DFT results

| compound | symmetry | theory | formation energy referenced to the P63mc phases of CdTe and CdSe [meV atom⁻¹] |
|---|---|---|---|
| ordered CdTe0.375Se0.625 | No. 8 | GGA-PBE | 10.03 |